scalar-relativistic Hartree-Fock run on pair of neutral Ag and Hf atoms in vacuum, lowest electronic state found, relative to the separate atoms (remark: not checked against measurements; lacks spin-orbit coupling, which matters here) finished: interatomic potential at 1.8 Å = 8.853 eV, interatomic potential at 2 Å = 4.223 eV, interatomic potential at 2.2 Å = 1.838 eV, interatomic potential at 2.4 Å = 0.603 eV
scalar-relativistic PBE0 run on pair of neutral Ba and Ir atoms in vacuum, lowest electronic state found, relative to the separate atoms (remark: not checked against measurements) finished: interatomic potential at 0.9 Å = 531.6 eV, interatomic potential at 1 Å = 330.3 eV, interatomic potential at 1.1 Å = 205.3 eV
scalar-relativistic r2SCAN run on an isolated pair of neutral Sc and Zr atoms, lowest electronic state found, relative to the separate atoms (remark: not checked against measurements; r2SCAN's free Zr atom has a configuration that isn't the lowest in CCSD(T)) finished: interatomic potential at 1.5 Å = 11.81 eV, interatomic potential at 1.6 Å = 6.410 eV, interatomic potential at 1.8 Å = 0.937 eV, interatomic potential at 2 Å = -0.985 eV, interatomic potential at 2.2 Å = -1.525 eV
scalar-relativistic ωB97M-V run on pair of neutral H and Cd atoms in vacuum, lowest electronic state found, relative to the separate atoms (remark: not checked against measurements) finished: interatomic potential at 0.25 Å = 633.2 eV, interatomic potential at 0.3 Å = 431.8 eV, interatomic potential at 0.35 Å = 300.4 eV, interatomic potential at 0.4 Å = 212.1 eV, interatomic potential at 0.45 Å = 152.1 eV, interatomic potential at 0.5 Å = 110.8 eV
scalar-relativistic r2SCAN run on an isolated pair of neutral Na and Sr atoms, lowest electronic state found, relative to the separate atoms (remark: not checked against measurements) finished: interatomic potential at 0.2 Å = 7996.3 eV, interatomic potential at 0.25 Å = 5012.9 eV, interatomic potential at 0.3 Å = 3279.6 eV, interatomic potential at 0.35 Å = 2235.8 eV, interatomic potential at 0.4 Å = 1587.0 eV, interatomic potential at 0.45 Å = 1167.6 eV
scalar-relativistic LDA run on pair of neutral Be and Zr atoms in vacuum, lowest electronic state found, relative to the separate atoms (remark: not checked against measurements) finished: interatomic potential at 1.4 Å = 4.411 eV, interatomic potential at 1.5 Å = 2.711 eV, interatomic potential at 1.6 Å = 1.494 eV, interatomic potential at 1.8 Å = -0.033 eV, interatomic potential at 2 Å = -0.975 eV, interatomic potential at 2.2 Å = -1.470 eV
scalar-relativistic LDA run on pair of neutral Hf and Pb atoms in vacuum, lowest electronic state found, relative to the separate atoms (remark: not checked against measurements; lacks spin-orbit coupling, which matters here) finished: interatomic potential at 1.2 Å = 138.5 eV, interatomic potential at 1.3 Å = 91.33 eV, interatomic potential at 1.4 Å = 60.21 eV, interatomic potential at 1.5 Å = 39.33 eV, interatomic potential at 1.6 Å = 25.18 eV, interatomic potential at 1.8 Å = 9.117 eV
scalar-relativistic CCSD(T) run on pair of neutral Sr and Mo atoms in vacuum, lowest electronic state found, relative to the separate atoms (remark: not checked against measurements) finished: interatomic potential at 0.9 Å = 313.5 eV, interatomic potential at 1 Å = 200.4 eV, interatomic potential at 1.1 Å = 128.7 eV, interatomic potential at 1.2 Å = 83.62 eV, interatomic potential at 1.3 Å = 55.03 eV, interatomic potential at 1.4 Å = 36.02 eV
scalar-relativistic LDA run on pair of neutral He and Hf atoms in vacuum, lowest electronic state found, relative to the separate atoms (remark: not checked against measurements) finished: interatomic potential at 0.35 Å = 655.8 eV, interatomic potential at 0.4 Å = 462.9 eV, interatomic potential at 0.45 Å = 333.5 eV, interatomic potential at 0.5 Å = 244.2 eV
scalar-relativistic Hartree-Fock run on pair of neutral O and Te atoms in vacuum, lowest electronic state found, relative to the separate atoms (remark: not checked against measurements) finished: interatomic potential at 1.1 Å = 42.87 eV, interatomic potential at 1.2 Å = 24.10 eV, interatomic potential at 1.3 Å = 12.63 eV, interatomic potential at 1.4 Å = 5.865 eV, interatomic potential at 1.5 Å = 2.071 eV, interatomic potential at 1.6 Å = 0.130 eV
scalar-relativistic CCSD(T) run on an isolated pair of neutral Mo and Ag atoms, lowest electronic state found, relative to the separate atoms (remark: not checked against measurements) finished: interatomic potential at 1 Å = 206.0 eV, interatomic potential at 1.1 Å = 130.3 eV, interatomic potential at 1.2 Å = 84.07 eV, interatomic potential at 1.3 Å = 54.99 eV, interatomic potential at 1.4 Å = 36.50 eV, interatomic potential at 1.5 Å = 24.13 eV
scalar-relativistic Hartree-Fock run on pair of neutral N and K atoms in vacuum, lowest electronic state found, relative to the separate atoms (remark: not checked against measurements) finished: interatomic potential at 0.8 Å = 75.70 eV, interatomic potential at 0.9 Å = 44.94 eV, interatomic potential at 1 Å = 27.86 eV, interatomic potential at 1.1 Å = 18.42 eV, interatomic potential at 1.2 Å = 13.16 eV, interatomic potential at 1.3 Å = 10.08 eV
scalar-relativistic r2SCAN run on pair of neutral P and Lu atoms in vacuum, lowest electronic state found, relative to the separate atoms (remark: not checked against measurements) finished: interatomic potential at 0.6 Å = 817.1 eV, interatomic potential at 0.7 Å = 478.8 eV, interatomic potential at 0.8 Å = 296.5 eV, interatomic potential at 0.9 Å = 187.7 eV, interatomic potential at 1 Å = 118.7 eV, interatomic potential at 1.1 Å = 74.99 eV
scalar-relativistic PBE0 run on pair of neutral Cr and Sb atoms in vacuum, lowest electronic state found, relative to the separate atoms (remark: not checked against measurements) finished: interatomic potential at 2.2 Å = -0.816 eV, interatomic potential at 2.4 Å = -1.442 eV
scalar-relativistic r2SCAN run on pair of neutral Nb and Tl atoms in vacuum, lowest electronic state found, relative to the separate atoms (remark: not checked against measurements) finished: interatomic potential at 0.8 Å = 734.1 eV, interatomic potential at 0.9 Å = 448.0 eV, interatomic potential at 1 Å = 281.5 eV
scalar-relativistic CCSD(T) run on pair of neutral Ca and Hf atoms in vacuum, lowest electronic state found, relative to the separate atoms (remark: not checked against measurements) finished: interatomic potential at 0.45 Å = 2629.2 eV, interatomic potential at 0.5 Å = 1875.3 eV, interatomic potential at 0.6 Å = 1026.9 eV, interatomic potential at 0.7 Å = 601.9 eV, interatomic potential at 0.8 Å = 361.9 eV, interatomic potential at 0.9 Å = 223.5 eV